Task: estimate the ωB97X result for ZnMg₂Te₃ (space group Cc, monoclinic).
Answer: calculated band gap Eg 7.0 eV

Q: What does PBEsol give for AlGa₃In₃As₇ (space group R3m, rhombohedral) (same cell size and shape as In₃Ga₃AlSb₇)?
A: The lowest zone-centre optic mode frequency (negative when imaginary) is 27.12 cm-1.